DFT results

GGA-PBE gives B2 ScAl (space group Pm-3m, cubic) an elastic constant C44 of 88.82 GPa and a Voigt-Reuss-Hill Poisson ratio ν_VRH of 0.272.
PET-MAD-S 1.6 (machine-learned potential) gives AgYS2 (space group R-3m) an elastic constant C44 of 8.35 GPa and a Voigt-Reuss-Hill Poisson ratio ν_VRH of 0.388.
PET-OMat-S (machine-learned potential) predicts that Pt6Ge2Si (space group P-6, hexagonal) has an elastic constant C44 of 54.47 GPa.
r2SCAN+D3(BJ) gives Nowotny–Juza LiZnP an elastic constant C44 of 65.22 GPa, a Voigt-Reuss-Hill Poisson ratio ν_VRH of 0.177, a longitudinal sound speed in the polycrystalline material of 6.362 km/s, a polycrystalline transverse sound velocity of 3.986 km/s and an elastic-constant Debye temperature T_D of 528.6 K.
PET-OMAD-S (machine-learned potential) gives ZnAlPS (space group R3m) an elastic constant C44 of 35.74 GPa.
MACE-MPA-0 (machine-learned potential) gives Hf2VN3 (space group I4/mmm, tetragonal) an elastic constant C44 of 94.22 GPa, a Voigt-Reuss-Hill Poisson ratio ν_VRH of 0.307, a longitudinal sound speed in the polycrystalline material of 6.073 km/s, a polycrystalline transverse sound velocity of 3.202 km/s and an elastic-constant Debye temperature T_D of 479.9 K.
GGA-PBEsol gives CaAuAs (space group P63/mmc) an elastic constant C44 of 25.74 GPa.
GGA-PBEsol gives SnGeSeTe (space group P4/mmm, tetragonal) an elastic constant C44 of 19.45 GPa, a Voigt-Reuss-Hill Poisson ratio ν_VRH of 0.235, a longitudinal sound speed in the polycrystalline material of 4.004 km/s, a polycrystalline transverse sound velocity of 2.357 km/s and an elastic-constant Debye temperature T_D of 257.1 K.
PET-OMAD-S (machine-learned potential) predicts that GaPO4 (space group I-4, tetragonal) has an elastic constant C44 of 28.72 GPa, a Voigt-Reuss-Hill Poisson ratio ν_VRH of 0.153, a longitudinal sound speed in the polycrystalline material of 4.233 km/s, a polycrystalline transverse sound velocity of 2.709 km/s and an elastic-constant Debye temperature T_D of 358.5 K.
PET-OMat-S (machine-learned potential) predicts that Co3Ni4Ge4 (space group P3m1) has an elastic constant C44 of 37.37 GPa, a Voigt-Reuss-Hill Poisson ratio ν_VRH of 0.364, a longitudinal sound speed in the polycrystalline material of 5.208 km/s, a polycrystalline transverse sound velocity of 2.408 km/s and an elastic-constant Debye temperature T_D of 349.2 K.
MACE-MPA-0 (machine-learned potential) gives NbNi4 (space group I4/m, tetragonal) an elastic constant C44 of 117.7 GPa, a Voigt-Reuss-Hill Poisson ratio ν_VRH of 0.322, a longitudinal sound speed in the polycrystalline material of 5.994 km/s, a polycrystalline transverse sound velocity of 3.074 km/s and an elastic-constant Debye temperature T_D of 445.2 K.
revPBE predicts that chalcopyrite CdSnAs2 has an elastic constant C44 of 28.62 GPa, a Voigt-Reuss-Hill Poisson ratio ν_VRH of 0.294, a longitudinal sound speed in the polycrystalline material of 3.805 km/s, a polycrystalline transverse sound velocity of 2.057 km/s and an elastic-constant Debye temperature T_D of 218.3 K. Experiment gives it a transverse speed of sound of 2.06 km/s and a Debye temperature of 223 K (from elastic constants).
PET-OMAD-S (machine-learned potential) predicts that Sn2Pb5Si (space group R3m, rhombohedral) has an elastic constant C44 of 10.63 GPa, a Voigt-Reuss-Hill Poisson ratio ν_VRH of 0.342, a longitudinal sound speed in the polycrystalline material of 2.578 km/s, a polycrystalline transverse sound velocity of 1.264 km/s and an elastic-constant Debye temperature T_D of 127.2 K.
PET-OMat-S (machine-learned potential) gives TaVN2 (space group P-6m2, hexagonal) an elastic constant C44 of 190.2 GPa, a Voigt-Reuss-Hill Poisson ratio ν_VRH of 0.217, a longitudinal sound speed in the polycrystalline material of 7.518 km/s, a polycrystalline transverse sound velocity of 4.519 km/s and an elastic-constant Debye temperature T_D of 694.5 K.
GGA-PBEsol predicts that rock salt VC (space group Fm-3m, cubic) has an elastic constant C44 of 195.4 GPa, a Voigt-Reuss-Hill Poisson ratio ν_VRH of 0.221, a longitudinal sound speed in the polycrystalline material of 10.27 km/s, a polycrystalline transverse sound velocity of 6.147 km/s and an elastic-constant Debye temperature T_D of 983.2 K. In the lab, VC (Fm-3m) shows a Poisson's ratio of 0.22 (cubic).
MACE-MPA-0 (machine-learned potential) predicts that MnFePdNi (space group P3m1, trigonal) has an elastic constant C44 of 50.42 GPa, a Voigt-Reuss-Hill Poisson ratio ν_VRH of 0.300, a longitudinal sound speed in the polycrystalline material of 4.504 km/s, a polycrystalline transverse sound velocity of 2.409 km/s and an elastic-constant Debye temperature T_D of 345.7 K.